First-principles data

a single V adatom on Rh(100)
functional: r²SCAN+rVV10
remark: the program warned about an electronic state
distance to the nearest Rh atom (at its lowest site): 2.30 Å
height above the clean surface's outermost atom (at its lowest site): 1.35 Å
Bader charge (at its lowest site): 1.06 e
magnitude of its Hirshfeld spin moment (at its lowest site): 0.00 μB